With PBEsol, we obtain for HO₂Sc (space group Pa3̄) (at the lattice parameters of HInO₂) a hole mass (harmonic mean over directions) of 0.965 m_e.

Calculations on Sc2GaN3 (space group P-3m1) (+1.2% biaxial strain in the (0001) plane) with LAK yield a calculated band gap of 1.41 eV.

Calculations on AsCd (space group Pbca) with HSE06@PBE (remark: doubtful: the step to a band edge, which was taken from another method's bands, may not hold here) yield a calculated band gap of 0.47 eV.

Calculations on FeB-type TiSi (space group Pnma) (-1.5% biaxial strain in the (010) plane) with MACE-MPA-0 (machine-learned potential) yield a volume of 14.4 Å³/atom.

Calculations on AuGaHf (space group P6̄m2) (+3% equibiaxial strain in (0001)) with revPBE yield a calculated band gap of 0.00 eV.

With PBE+D3(BJ), we obtain for HfTe2 (space group P-3m1) a lattice constant a of 3.882 Å, a lattice constant c of 6.560 Å, a density of 8.411 g/cm³ and a mean distance to the nearest neighbour of 2.870 Å. Experimentally, it has a = 3.949, c = 6.651 Å (octahedral, metal-rich sample).

With PBEsol, we obtain for C₃Si (space group P4̄m2) a volume of 7.9 Å³/atom.

Calculations on C₂NbSc (space group R3̄m) with PET-OMat-S (machine-learned potential) yield a formation energy of -0.62 eV/atom.

With PBE, we obtain for BiIn₃Ni₈ (space group P6̄m2) (P = 3 GPa) a density of states within about 0.4 eV of the Fermi level of 0.722 states/eV per atom.

Calculations on LaO₆ScY₂ (space group R3) (uniaxial strain ∥ [112̄0]: +1%) with LDA yield a volume of 13.6 Å³/atom.

Calculations on AuCuSn₈ (space group C222) (uniaxial strain ∥ [010]: -1%) with PBE (remark: doubtful: the k-mesh, or the interpolation on it, may be too coarse) yield a volume of 25.4 Å³/atom.

Calculations on rutile F₂Zn (space group P4₂/mnm) with HSE06 yield a calculated band gap of 5.90 eV. When it is measured, the band gap is 7.0 eV.